Calculations on Li2Pt(OH)6 (P21/c) with DFT-r2SCAN yield an energy separation between the two highest valence bands of 0.00 eV.

Calculations on BaCl9Cs3Pb2 (P-3m1) with r2SCAN+rVV10 yield an energy separation between the two highest valence bands of 1.36 eV.